Calculated properties

Task: estimate the HSE06-D3(BJ)//r2SCAN+rVV10 result for the etch step (*Si)(*SiF)2SiF + H2O(g) + H2O(g) → (*Si)(*SiF)2Si(OH) + HF(g) + H2O(g) (H2O replacing F, with a second H2O as the proton's relay) on F-terminated Si(110) (one F per surface Si atom) (1.25 nm² cell) (remark: its k-points omit Γ, so the gap may be too wide).
Answer: computed gap of the thin slab with its surface states (before the step) 2.43 eV, highest occupied level of the slab (before the step, relative to vacuum) -7.36 eV, lowest unoccupied level of the slab (before the step, relative to vacuum) -4.93 eV, computed gap of the thin slab with its surface states (at the transition state) 2.39 eV, computed gap of the thin slab with its surface states (after the step, with any gaseous product gone) 2.43 eV and highest occupied level of the slab (after the step, with any gaseous product gone, relative to vacuum) -7.26 eV

Q: What does PBEsol + Boltzmann transport with a constant mean free path give for hexagonal YPdAl (r2SCAN structure) (remark: the same calculation in r2SCAN missed its lab check; may not be converged; so anisotropic that a polycrystal's value can lie far from the mean)?
A: The apparent carrier density from the size of the mean Hall coefficient at 295 K is 9.64 ×10²² cm⁻³ and the Hall mobility at 295 K per nm of mean free path is 0.486 cm²/(V s).

Task: estimate the PBEsol result for anatase TiO2 co-doped with 1 Lu substituting for Ti and 1 interstitial H per 8 formula units (lowest arrangement found, stress-free, space group Cm, the ideal anatase cell's axes a ≤ b, single domain at 0 K and fixed strain) (remark: the same calculation in r2SCAN+rVV10 missed its lab check; the cell is polar, so this may be a frozen ferroelectric's response).
Answer: mean static permittivity 58.8, static permittivity along a 50.4, static permittivity along b 102 and static permittivity along c 24.4

Task: estimate the r²SCAN result for an O atom (bonded to 3 In and 1 Ga; 3.49 Å from the defect) at interstitial H (charge +1; as a hydroxyl; nearest metals In at 2.4 Å, In at 2.6 Å, Ga at 2.6 Å, Ga at 2.6 Å and Zn at 2.7 Å) in amorphous phase of In-Ga-Zn-O with 3:2:1 cation stoichiometry (remark: such values missed their lab check; a learned potential made the glass; the sign means little, as η is near 1).
Answer: quadrupole coupling C_Q of ¹⁷O 1.73 MHz and field-gradient asymmetry η 0.99

Q: What does HSE06 on r2SCAN+rVV10 geometries give for scandium and tantalum co-doped o-HfO2 (Pbcn), dopant contents 3.12% Sc and 3.12% Ta of cation sites (stress-free, one quasi-random Hf30ScTaO64 cell) (remark: not checked against measurements)?
A: The computed band gap (counting any defect levels) is 5.96 eV.

Task: estimate the r2SCAN-D4//ωB97X-D3(BJ) result for the gas-phase dissociative electron attachment e⁻ + NiCl2(NCMe) → NiCl(NCMe) + Cl⁻ (NCMe: acetonitrile) (remark: not checked against measurements).
Answer: thermochemical threshold energy at 0 K -0.42 eV

Q: What does HSE06 on r2SCAN+rVV10 geometries give for polar Pca2₁ Hf0.5Zr0.5O2 containing Ga on 18.8% of cation sites together with compensating O-site vacancies on 4.69% of O sites (stress-free, one quasi-random Hf13Zr13Ga6O61 cell) (remark: not checked against measurements)?
A: The computed band gap (counting any defect levels) is 5.33 eV.

Q: What does r2SCAN+rVV10 give for the reaction O(surface) + 2 HBr(g) → 2 Br(surface) + H2O(g) on initially bare amorphous InGaZnO4, after replacing 1.7 O per nm² by 2 Br each (1.16 nm² cell) (remark: not checked against measurements; one patch of a glass that a learned potential made)?
A: The mean reaction energy (from zero up to this coverage) is -3.20 eV and the mean reaction energy (from 0.9 per nm² up to this coverage) is -2.95 eV.

Q: What does r2SCAN+rVV10 give for AlMe2Cl adsorbed on hydroxylated MgO(111), with 13.1 bridging OH per nm² (coverage 1.09 per nm², intact)?
A: The net Bader charge on the adsorbate is 0.02 e and the vacuum level shift on adsorption is 2.21 eV.

Q: What does HSE06 on r2SCAN+rVV10 geometries give for Hf0.5Zr0.5O2:Sc (6.25 cat%) in the monoclinic P21/c phase with compensating V_O on 1.56% of sites (clamped to the polar phase's (001) plane at +2% biaxial strain, in its own lowest orientation, one quasi-random Hf15Zr15Sc2O63 cell) (remark: not checked against measurements)?
A: The highest filled level relative to the polar Pca21 film's (aligned at the anions) is 0.09 eV and the lowest empty level relative to the polar Pca21 film's (aligned at the anions) is 0.12 eV.

Task: estimate the r²SCAN result for a free-standing (110) slab, 0.62 nm thick, of cubic ruthenium silicide (RuSi) (Pm-3m) (3 atomic layers, 300 K, current along [1-10]) (remark: not checked against measurements).
Answer: ballistic conductance per width 6.81 G₀/nm, ballistic conductance per cross-sectional area 0.854 ×10¹⁵ S/m², ratio to the bulk's ballistic conductance per area 1.98 and ratio to the bulk's conductivity (at the same constant relaxation time) 1.20

Task: estimate the RPBE ΔSCF on r2SCAN+rVV10 geometries result for a C atom (bonded to 4 C) of intact adsorbed tBuCOOH on bare Ru(0001) (coverage 0.99 per nm²) (remark: its lab check passed, but had no case like this; the hole is probably overscreened in this small cell; a charge-transfer final state, so the main line may lie higher).
Answer: core-level C 1s binding energy (from the Fermi level, calibrated to one measured line) 285.87 eV

Q: What does r²SCAN give for interstitial Ru in BN (F-43m)?
A: The distance from the Ru atom to its nearest neighbour, B (charge +2) is 1.90 Å, the distance from the Ru atom to its nearest neighbour, B (charge +1) is 1.92 Å, the distance from the Ru atom to its nearest neighbour, B (charge 0) is 1.93 Å, the distance from the Ru atom to its nearest neighbour, N (charge -1) is 1.80 Å and the distance from the Ru atom to its nearest neighbour, N (charge -2) is 1.81 Å.

Q: What does r2SCAN on HSE06 geometries give for the complex formed by boron substituting for silicon and carbon substituting for silicon in α-quartz SiO2 (charge 0, spin 1/2, about C1 symmetry, nucleus: B with 3 O at 1.36 to 1.37 Å, part of the defect, 3.97 Å from the atom with the most spin)?
A: The quadrupole coupling eQVzz/h of ¹¹B is 3.36 MHz and the net spin on the atom (in its Voronoi cell) is 0.000 electrons.

Q: What does PBEsol give for HfMoSi (Pnma) (r2SCAN structure, axes b < a < c)?
A: The mean Fermi velocity is 3.82 ×10⁵ m/s.

Task: estimate the r²SCAN result for Al on Ga's site at the threading screw (c-type) dislocation in GaN (P63mc) (Burgers vector [0001], line along [0001], lowest core structure found, one defect per 10.4 Å of line).
Answer: distance from Al to its nearest atom (in the bulk, charge 0) 1.89 Å, Löwdin charge of Al (in the bulk, charge 0) 1.11 e and relaxation volume (in the bulk, charge 0) -2.0 Å³

Task: estimate the ωB97M-V/SMD//B3LYP-D4 result for the fourth transition state in the aqueous cleavage of the Si-O bond of Si(OH)2F-OSi(OH)3 (a cluster model of SiO2) by water (helped by NH4⁺) (3 further explicit waters, etchant at 1 mol/L, associative path; at this point: Si-O breaks).
Answer: Si-O Wiberg bond order (bond to the leaving group) 0.20, intrinsic atomic orbital charge on the central Si 1.97 e and intrinsic atomic orbital charge on the leaving O -0.88 e

Q: What does ωB97M-V/SMD//B3LYP-D4 give for the first transition state in the aqueous cleavage of the Si-Cl bond of Si(OSiH3)3-Cl (a cluster model of SiO2 with leftover Cl) by water (helped by HF) (3 further explicit waters, etchant at 1 mol/L, associative path; at this point: Si-O forms)?
A: The Si-Cl Wiberg bond order (bond to the leaving group) is 0.71, the intrinsic atomic orbital charge on the central Si is 1.76 e, the intrinsic atomic orbital charge on the leaving Cl is -0.44 e and the Si-O Wiberg bond order (forming bond) is 0.19.

Q: What does RPBE ΔSCF on r2SCAN+rVV10 geometries give for a surface Ti atom (bonded to 3 O, and to N of the adsorbate; 0.6 Å above the adsorbate-free surface's top heavy atom) beside intact adsorbed NH2 on TiN(111) with a complete O monolayer at the would-be N positions and 1/3 ML of H bound to O (coverage 1.08 per nm²) (remark: its lab check passed, but had no case like this; an idealized termination; its calibration, in a metal, may not carry over; at best metastable, as a reacted form is lower; a bond of the surface opens)?
A: The core-level Ti 2p3/2 binding energy (from the Fermi level, calibrated to one measured line) is 455.79 eV.

Task: estimate the r2SCAN+rVV10 result for layered hexagonal phase of GaN containing zinc at 16.7% and niobium at 8.33% of the cation sites, constrained to stay flat (stress-free, one quasi-random Ga36Zn8Nb4N48 cell).
Answer: effective coordination number of N 3.7 and mean bond length of N 1.966 Å

Q: What does rev-vdW-DF2//r2SCAN+rVV10 give for the etch step (*Ge)2(*SiH)GeH + H2O(g) → (*Ge)2GeH(OH) + *SiH2 (H2O breaking the Ge-Si dimer bond) on Si0.5Ge0.5(100) (2×1) reconstruction with one H on each atom of the dimers (1.22 nm² cell) (remark: r2SCAN+rVV10 missed its lab check on barriers; one random arrangement of the alloy)?
A: The activation barrier (from the adsorbed state) is 1.37 eV, the transition-state energy (relative to the separated reactants) is 1.17 eV, the reverse barrier is 1.23 eV and the overall barrier (largest rise from any state to a later one) is 1.37 eV.

Task: estimate the r2SCAN+rVV10//rev-vdW-DF2 result for the reaction H2* → 2 H* on Mo(110) precovered with 8.0 H per nm² (1.12 nm² cell) (remark: not checked against measurements; it may split as it lands).
Answer: reaction energy (each species adsorbed separately) -1.09 eV

Q: What does scalar-relativistic r2SCAN give for an isolated neutral Br–Y atom pair (lowest electronic state found, spin-unrestricted)?
A: The expectation value of S² (2.2 Å apart) is 0.00.

Q: What does optB88-vdW//r2SCAN+rVV10 give for the reaction EtI → I* + C2H5* (EtI = iodoethane) on amorphous Al2O3 with 7.2 OH per nm² (1.11 nm² cell) (remark: r2SCAN+rVV10 missed its lab check on barriers; one patch of a glass that a learned potential made; other bonds change too; the slab has a lower form)?
A: The activation barrier (from the adsorbed state) is 1.33 eV and the transition-state energy (relative to the separated reactants) is 0.57 eV.